Calculations on the (011) orthorhombic Cu11Y3 surface in Immm with DFT-r2SCAN yield a surface energy per unit area of 1.33 J/m2.
Calculations on the (310) tetragonal Au2Lu2Sn surface in P4/mbm with DFT-r2SCAN yield a surface energy per unit area of 1.15 J/m2.
Calculations on the (21-1) monoclinic Ge4Nb2Ta3 surface in P21/c with DFT-r2SCAN (remark: perhaps lowered by a distortion) yield a surface energy per unit area of 1.70 J/m2.
With DFT-r2SCAN, we obtain for the (103) surface of Zr4CoCu in I422 a surface energy per unit area of 1.90 J/m2.